Simulation summary

| compound | symmetry | case | method | result |
|---|---|---|---|---|
| hexagonal ZnBe2Te3 | P63mc, No. 186 | - | HSE06 with spin-orbit coupling where it matters, at 300 K | electron density-of-states effective mass (HSE06) 2.69 mₑ |
| rhombohedral LuCuZn2Te3Se | R3m, No. 160 | carriers: electrons | HSE06 with spin-orbit coupling where it matters, at 300 K | electron density-of-states effective mass (HSE06) 1.99 mₑ |
| rhombohedral NaBiSe2 | R-3m, No. 166 | - | HSE06 with spin-orbit coupling where it matters, at 300 K | electron density-of-states effective mass (HSE06) 0.29 mₑ |
| GaAlGeSiAs2 | P3m1 | - | HSE06 with spin-orbit coupling where it matters, at 300 K | electron density-of-states effective mass (HSE06) 1.36 mₑ |
| hexagonal ScSbSe3 | P63/m, No. 176 | carriers: electrons | HSE06 with spin-orbit coupling where it matters, at 300 K | electron density-of-states effective mass (HSE06) 2.57 mₑ |
| orthorhombic PbICl | Pnma, No. 62 | carriers: electrons | HSE06 with spin-orbit coupling where it matters, at 300 K | electron density-of-states effective mass (HSE06) 3.23 mₑ |
| orthorhombic HfSn2S4 | Pnma, No. 62 | - | HSE06 with spin-orbit coupling where it matters, at 300 K | electron density-of-states effective mass (HSE06) 1.34 mₑ |
| BaCd2As2 | I4/mmm | carriers: both | HSE06 with spin-orbit coupling where it matters, at 300 K | electron density-of-states effective mass (HSE06) 0.43 mₑ; hole density-of-states effective mass (HSE06) 0.32 mₑ |
| SbTeI | Pnma | carriers: electrons | HSE06 with spin-orbit coupling where it matters, at 300 K | electron density-of-states effective mass (HSE06) 1.26 mₑ |
| In2SeS2 | R-3m | - | HSE06 with spin-orbit coupling where it matters, at 300 K | electron density-of-states effective mass (HSE06) 0.57 mₑ |
| orthorhombic ScSbS3 | Pnma, No. 62 | carriers: electrons | HSE06 with spin-orbit coupling where it matters, at 300 K | electron density-of-states effective mass (HSE06) 0.78 mₑ |
| orthorhombic BeGaAsTe | Pmn21, No. 31 | - | HSE06 with spin-orbit coupling where it matters, at 300 K | electron density-of-states effective mass (HSE06) 0.39 mₑ |
| rhombohedral SrHgO2 | R-3m, No. 166 | - | HSE06 with spin-orbit coupling where it matters, at 300 K | electron density-of-states effective mass (HSE06) 2.51 mₑ |
| tetragonal Be3Sn2P4Se | I-4m2, No. 119 | - | HSE06 with spin-orbit coupling where it matters, at 300 K | electron density-of-states effective mass (HSE06) 0.95 mₑ |
| hexagonal Al5C3N | P63/mmc, No. 194 | - | HSE06 with spin-orbit coupling where it matters, at 300 K | electron density-of-states effective mass (HSE06) 0.82 mₑ |
| rhombohedral Zr3W3Sb4Te10 | R3m, No. 160 | carriers: electrons | HSE06 with spin-orbit coupling where it matters, at 300 K | electron density-of-states effective mass (HSE06) 1.47 mₑ |
| rhombohedral HgGa2Si6Se2 | R-3m, No. 166 | carriers: electrons | HSE06 with spin-orbit coupling where it matters, at 300 K | electron density-of-states effective mass (HSE06) 2.38 mₑ |
| spinel ZnGa2O4 | Fd-3m, No. 227 | - | HSE06 hybrid DFT | electron density-of-states effective mass (HSE06) 0.28 mₑ; n-type Fermi surface complexity factor N_v*K* from HSE06 1; minimum eigenvalue of the electron effective mass tensor at the HSE06 level 0.28 mₑ; HSE06 conduction-band effective mass in the heavy-mass direction 0.28 mₑ; assured electron Fermi-surface complexity factor N_v*K* at the HSE06 level 1; assured DOS mass m_d* for electrons from HSE06 0.28 mₑ |
| triclinic CdIn3AsSe4 | P1, No. 1 | - | HSE06 with spin-orbit coupling where it matters, at 300 K | electron density-of-states effective mass (HSE06) 0.13 mₑ |
| tetragonal ordered BaMg1.5Cd0.5As2 | P-4m2, No. 115 | carriers: both | HSE06 with spin-orbit coupling where it matters, at 300 K | electron density-of-states effective mass (HSE06) 0.58 mₑ; hole density-of-states effective mass (HSE06) 1.97 mₑ |
| monoclinic CuCdAlTe3 | Cm, No. 8 | - | HSE06 with spin-orbit coupling where it matters, at 300 K | electron density-of-states effective mass (HSE06) 0.14 mₑ |
| tetragonal Tl2PbTeCl2 | I4/mmm, No. 139 | - | HSE06 hybrid DFT | electron density-of-states effective mass (HSE06) 0.52 mₑ; n-type Fermi surface complexity factor N_v*K* from HSE06 7.7; minimum eigenvalue of the electron effective mass tensor at the HSE06 level 0.09 mₑ; HSE06 conduction-band effective mass in the heavy-mass direction 1.18 mₑ; HSE06 minimum direct CB1–CB2 splitting near the CBM 0.63 eV; assured electron Fermi-surface complexity factor N_v*K* at the HSE06 level 7.7 |
| YZnAsO | R-3m | - | HSE06 with spin-orbit coupling where it matters, at 300 K | electron density-of-states effective mass (HSE06) 0.40 mₑ |
| Sb2OS2 | Pnma | carriers: electrons | HSE06 with spin-orbit coupling where it matters, at 300 K | electron density-of-states effective mass (HSE06) 0.68 mₑ |
| monoclinic Sr4Sb2Se | Cc, No. 9 | carriers: both | HSE06 with spin-orbit coupling where it matters, at 300 K | electron density-of-states effective mass (HSE06) 0.32 mₑ; hole density-of-states effective mass (HSE06) 0.41 mₑ |
| ScSe2 | C2/m | - | HSE06 with spin-orbit coupling where it matters, at 300 K | electron density-of-states effective mass (HSE06) 0.83 mₑ |
| rhombohedral Bi2Te3 | R-3m, No. 166 | - | HSE06 with spin-orbit coupling where it matters, at 300 K | electron density-of-states effective mass (HSE06) 0.35 mₑ |
| 2H-MoSe2 | - | - | HSE06 with spin-orbit coupling where it matters, at 300 K | electron density-of-states effective mass (HSE06) 1.79 mₑ |
| Sr3Lu4O9 | R32 | - | HSE06 with spin-orbit coupling where it matters, at 300 K | electron density-of-states effective mass (HSE06) 0.46 mₑ |
| orthorhombic Sn6I5Cl7 | Pmn21, No. 31 | carriers: electrons | HSE06 with spin-orbit coupling where it matters, at 300 K | electron density-of-states effective mass (HSE06) 1.50 mₑ |
| trigonal Cu2ZnGaSi2P3S3 | P31, No. 144 | carriers: electrons | HSE06 with spin-orbit coupling where it matters, at 300 K | electron density-of-states effective mass (HSE06) 1.95 mₑ |
| rhombohedral MgAs2Br2 | R-3m, No. 166 | - | HSE06 with spin-orbit coupling where it matters, at 300 K | electron density-of-states effective mass (HSE06) 2.27 mₑ |